Computed values

Q: What does B2GP-PLYP-D3(BJ)//ωB97X-D3(BJ) give for the dissociative attachment of a free electron to HOCl (gas phase, products OH⁻ and Cl) (remark: not checked against measurements)?
A: The Eth (thermochemical, 0 K) is 0.46 eV.

Q: What does ωB97M-V//ωB97X-D3(BJ) give for the gas-phase dissociative electron attachment e⁻ + GaMe2(AsH3) → GaMe(AsH3) + CH3⁻ (remark: not checked against measurements)?
A: The Eth (thermochemical, 0 K) is 1.39 eV.

Q: What does r²SCAN-D4//ωB97X-D3(BJ) give for the Cl⁻/HfCl4(thf) DEA channel (gas phase, HfCl3(thf) as the neutral fragment) (thf: tetrahydrofuran) (remark: not checked against measurements)?
A: The Eth (thermochemical, 0 K) is 1.59 eV.

Task: estimate the B2GP-PLYP-D3(BJ)//ωB97X-D3(BJ) result for the gas-phase dissociative electron attachment e⁻ + Ir(C5Me5)(cod) → Ir(cod)⁻ + C5Me5 (cod: 1,5-cyclooctadiene) (remark: not checked against measurements).
Answer: Eth (thermochemical, 0 K) 5.03 eV

Q: What does r²SCAN-D4//ωB97X-D3(BJ) give for the gas-phase dissociative ionization e⁻ + Hf(OMe) → Hf + OCH3⁺ (rearranged) + 2 e⁻ (remark: not checked against measurements; an atom's spin-orbit lowering may be too small)?
A: The Eth (thermochemical, 0 K) is 12.56 eV.

Task: estimate the ωB97M-V//ωB97X-D3(BJ) result for the electron-attachment-induced cleavage of vapor-phase CFClBrI into neutral CClBrI and the atomic fluorine anion (remark: not checked against measurements).
Answer: Eth (thermochemical, 0 K) 1.10 eV

Task: estimate the CCSD(T)//ωB97X-D3(BJ) result for the gas-phase reaction e + GeFI3 → GeI3 + F⁺ + 2e (remark: not checked against measurements).
Answer: Eth (thermochemical, 0 K) 22.18 eV

Q: What does r²SCAN-D4//ωB97X-D3(BJ) give for the gas-phase dissociative electron attachment e⁻ + SiMe2(SiMe3) → SiMe(SiMe3) + CH3⁻ (remark: not checked against measurements)?
A: The Eth (thermochemical, 0 K) is 3.17 eV.

Q: What does B2GP-PLYP-D3(BJ)//ωB97X-D3(BJ) give for the gas-phase dissociative electron attachment e⁻ + TaCpCl4 → TaCpCl3 + Cl⁻ (remark: not checked against measurements)?
A: The Eth (thermochemical, 0 K) is -0.06 eV.

Task: estimate the r²SCAN-D4//ωB97X-D3(BJ) result for the electron-attachment-induced cleavage of vapor-phase SiF3(OH) into neutral SiF2(OH) and the atomic fluorine anion (remark: not checked against measurements).
Answer: Eth (thermochemical, 0 K) 3.56 eV

Task: estimate the r²SCAN-D4//ωB97X-D3(BJ) result for the gas-phase dissociative ionization e⁻ + HfCl3(SMe) → HfCl2(SMe)⁺ (rearranged) + Cl + 2 e⁻ (remark: not checked against measurements).
Answer: Eth (thermochemical, 0 K) 12.49 eV

Task: estimate the CCSD(T)//ωB97X-D3(BJ) result for the gas-phase reaction e + TaOBr → TaBr + O⁺ + 2e (remark: not checked against measurements; a ground state's spin is unsure).
Answer: Eth (thermochemical, 0 K) 21.44 eV

Q: What does r²SCAN-D4//ωB97X-D3(BJ) give for the gas-phase reaction e + FeF2(CO)4 → FeF(CO)4 + F⁺ + 2e (remark: not checked against measurements; the double hybrid and the other functionals disagree; a ground state's spin is unsure)?
A: The Eth (thermochemical, 0 K) is 20.82 eV.

Task: estimate the r²SCAN-D4//ωB97X-D3(BJ) result for the gas-phase ion-pair formation e⁻ + Co(PF3)3 → Co(PF3)2⁺ + PF3⁻ + e⁻ (remark: not checked against measurements).
Answer: Eth (thermochemical, 0 K) 8.87 eV

Q: What does r²SCAN-D4//ωB97X-D3(BJ) give for the reaction SiClBrI(g) + e⁻ → SiClI⁺(g) + Br⁻(g) + e⁻ (remark: not checked against measurements)?
A: The Eth (thermochemical, 0 K) is 8.04 eV.

Task: estimate the PBE0-D3(BJ)//ωB97X-D3(BJ) result for the electron-attachment-induced cleavage of vapor-phase SrF2 into neutral SrF and the atomic fluorine anion (remark: not checked against measurements).
Answer: Eth (thermochemical, 0 K) 2.50 eV